Calculations on the reaction HCl* + O* → OH* + Cl* on Si-terminated MnP-type RhSi(011) (axes b < a < c) with r2SCAN+rVV10//rev-vdW-DF2 (remark: not checked against measurements) yield a surface reaction energy ΔE, each adsorbate in its own cell of -2.62 eV.
With transition-state theory on optB88-vdW//r2SCAN+rVV10, we obtain for trichloro(cyclopentadienyl)hafnium adsorbed on a full inhibitor layer of (dimethylamino)trimethylsilane (bound by SiMe3(NMe2) → SiC5H14N* + ½ H2; 1.9 per nm²) on bare Ru(0001) (1.57 nm² cell, gas at 10 Pa) (remark: not checked against measurements; it binds more strongly between the inhibitors; rates may be too high at low temperature; with estimated vibrations) a log10 θ_mol,eq (fractional, non-reactive) at 250 °C of -8.6.
Calculations on the gas-phase ion-pair formation e⁻ + SbCl2(NCO) → SbCl2⁺ + NCO⁻ + e⁻ with ωB97M-V//ωB97X-D3(BJ) (remark: not checked against measurements) yield a thermochemical reaction threshold ΔE(0 K) of 8.16 eV.
With r2SCAN, we obtain for N on O's site next to a vacancy of O in alpha-quartz SiO2 (space group P3221) (in the lowest form on its migration path) (remark: a rival form or path lies close; not checked against measurements) a defect relaxation volume in charge state -1 at E_F = E_VBM of -1.8 Å^3 and a relaxation volume ΔV_rel of the -1 charge state, Fermi energy at the conduction band edge of -16.7 Å^3.
With r2SCAN, we obtain for Co migration by the vacancy mechanism in Mo2N (space group I41/amd) (on Mo's site, paired with a vacancy of Mo) (remark: not checked against measurements; the host's order may not be its lowest; the perfect host can distort, which makes this less sure; may not be converged with the cell's size) a binding energy of the solute–vacancy pair (positive values mean binding) of -0.21 eV.
Calculations on W(CO)4(NH3) → W(CO)4 + NH3 (gas phase) with B2GP-PLYP-D3(BJ)//ωB97X-D3(BJ) (remark: not checked against measurements) yield a bond strength (BDE, 0 K) of 1.62 eV.
With r2SCAN+rVV10//rev-vdW-DF2, we obtain for SiF3CH3 on Si-terminated NbSi2(10-12) (remark: the same calculation in rev-vdW-DF2 missed its lab check on binding energies) a ΔG_ads (harmonic approximation, 200 °C, 10 Pa) of 0.80 eV, a ΔG_ads (harmonic approximation, 300 °C, 10 Pa) of 1.02 eV and a ΔG_ads (harmonic approximation, 400 °C, 10 Pa) of 1.23 eV.
With r2SCAN+rVV10, we obtain for Ge-substituted Pca2₁ ZrO2, 9.38% of cation sites (stress-free, one SQS (Zr29Ge3O64), homogeneous switching, polar layers become spacers and spacers become polar) (remark: not checked against measurements; the polar phase is strongly distorted; the path passes a structure below both polar states) a switching barrier E_b of 3.7 meV per formula unit.
With r2SCAN+rVV10 with HSE06 band edges, we obtain for B incorporated on the Te sublattice (B_Te) in rhombohedral dibismuth tritelluride (Wyckoff 6c, local environment 3 × Bi and 2 × Te, avg. neighbor distance 3.36 Å) (remark: this method missed its lab check on levels) a no-phonon line energy for hole trapping by the defect in charge state +2 of 0.58 eV, a Franck–Condon shift for hole capture at charge +2 of 0.25 eV, a mean energy of the phonons coupled to hole capture by a centre of charge +2 of 16 meV, a lower bound on the Huang–Rhys factor S for hole capture in charge state +2 of 15.8, a classical hole capture barrier (q = +2) of 0.10 eV and an emission FWHM at 300 K for hole capture in charge state +2 of 0.27 eV.
Calculations on monoclinic P21/c ZrO2 with 3.12% cation-site Sr doping and 1.56% of O sites vacant for charge compensation (polar-phase (001) in-plane lattice, ε_∥ = +3%, this phase in its lowest-energy epitaxial orientation, single quasirandom Zr31SrO63 supercell) with r2SCAN+rVV10 yield a mass density ρ of 5.672 g/cm3 and an effective polar phonon frequency of 334 cm^-1.
With HSE06-D3(BJ)//r2SCAN+rVV10, we obtain for Mo(CO)6 adsorbed on a full inhibitor layer of ethanethiol (bound by EtSH + OH* → C2H5S* + H2O; 4.5 per nm²) on OH-terminated amorphous Al2O3 (7.2 OH nm⁻²) (1.11 nm² supercell) (remark: not checked against measurements; one patch of a glass that a learned potential made; the slab has a lower form) a molecular ΔE_ads (negative for binding) of -0.54 eV.
With PBEsol, we obtain for perovskite-structured KTaO3 (P4mm phase, (001) film, biaxial strain of -3%) (remark: not checked against measurements; functionals give different space groups) a calculated E_g of 2.32 eV.